DFT results

formula & symmetry & system & theory & density of states within about 0.2 eV of the Fermi level [states/eV per atom] \\
\hline
LaIrGe3 & I4mm & (100) surface, 4.5 Å film & rev-vdW-DF2 & 0.660 \\
hexagonal ZrN (zirconium nitride) & P6$_3$/mmc & (10$\bar{1}$0) slab, 8.2 Å thick layer & r2SCAN & 0.373 \\
MnP-type palladium monosilicide & Pnma & (010) slab, 6.9 Å thick layer & PBE & 0.409 \\
NiSi & - & (001) film, about 11 Å thick, with Pt for the outermost Ni & revPBE & 0.367 \\
bcc molybdenum & - & (001) slab, 7.8 Å thick layer & r²SCAN+rVV10 & 1.309 \\
orthorhombic Ta$_2$WMo$_2$ & Fmmm & - & PBEsol & 0.539 \\
hexagonal BaTaS$_3$ & P6$_3$/mmc & (10$\bar{1}$0) slab, 17.6 Å thick layer & r2SCAN & 0.245 \\
monoclinic TiMoAl$_4$ & P2/m & (100) slab, 18.3 Å thick layer & PBE & 0.554 \\